Calculated properties

Crystal & Case & Theory & Remark & Result \\
\hline
Ge (Fd-3m) with Al on 0.781% of the Ge sites (3.4×10²⁰ cm⁻³) & periodic array of neutral dopants, at the undoped r2SCAN lattice, no spin-orbit coupling, conduction band edge taken at L & r²SCAN & not checked against measurements & doped-to-undoped band velocity ratio at the Fermi surface, corrected for supercell band folding 0.99; fraction of spectral weight remaining in the unfolded band at the Fermi surface (FS) 97 %; Al-derived fraction of the band at the Fermi level E_F 0.9 %; contribution of the replaced host atom to the band at the Fermi surface before doping 0.8 % \\
a-HfO2 slab with 6.7 surface OH per nm² & reaction O-[C6H11]* + MoCl5 → O-MoCl4* + [C6H11]Cl at a full inhibitor layer of 3-hexyne (bound by hexyne + H* → C6H11*; 2.5 per nm²), 1.19 nm² surface unit cell, gas-phase pressure of 10 Pa & transition-state theory on r2SCAN+rVV10 & not checked against measurements; an unconfirmed saddle; one patch of a glass that a learned potential made; the adsorbed precursor is ionized, so this holds only at about one per cell; the separated products may be too high; with estimated vibrations & lg(r_net / s⁻¹) per site, competing pathways excluded, T = 250 °C -6.5; lg(r_net / s⁻¹) per site, competing pathways excluded, T = 400 °C -5.3; lg(r_net / s⁻¹) per site, competing pathways excluded, T = 550 °C -4.4 \\